Calculated properties

Task: estimate the GGA-PBEsol result for a (010)-oriented RuTeSe surface (Pmn2$_1$) (12.3 Å thin film).
Answer: work function 4.68 eV

Task: estimate the revPBE result for a (100)-oriented LaSn$_2$ surface (Cmmm) (9.1 Å thin film).
Answer: work function 3.07 eV

Q: What does revPBE give for a (001)-oriented rock-salt yttrium antimonide surface (Fm-3m) (15.5 Å thin film)?
A: The work function is 4.00 eV.

Q: What does LDA give for a (100)-oriented PdNiSi$_2$ surface (Pmn2$_1$) (11.9 Å thin film)?
A: The work function is 4.92 eV.

Q: What does PBE+D3(BJ) give for a sheet of 3R-NbS2 (R3m) (4 layers)?
A: The work function is 6.13 eV.

Q: What does GGA-PBEsol give for a (100)-oriented alpha-niobium subcarbide surface (Pnma) (5.4 Å thin film)?
A: The work function is 3.46 eV.

Q: What does GGA-PBEsol give for a (001)-oriented B20 nickel monosilicide surface (9.0 Å thin film)?
A: The work function is 4.80 eV.
As measured, NiSi (Pnma) has a work function of 4.82 eV.

Q: What does GGA-PBEsol give for a (001)-oriented WMo$_2$Ge$_4$Si$_2$ surface (C2/m) (18.7 Å thin film)?
A: The work function is 4.51 eV.

Task: estimate the GGA-PBEsol result for a (110)-oriented RhCuAl$_2$ surface (P4/mmm) (4.2 Å thin film).
Answer: work function 4.80 eV

Task: estimate the GGA-PBE result for a (110)-oriented Hf$_5$CN$_4$ surface (I4/m) (20.4 Å thin film).
Answer: work function 2.65 eV

Q: What does GGA-PBE give for a (001)-oriented VW$_2$Si$_6$ surface (Fmmm) (6.8 Å thin film)?
A: The work function is 4.44 eV.

Task: estimate the GGA-PBEsol result for a (10-10)-oriented Li$_6$SbAs surface (R-3m) (5.2 Å thin film).
Answer: work function 3.61 eV